Ir1 Sn1 Te1 [#14] | r2SCAN+rVV10 | magnetic moment: 0.00 μB/atom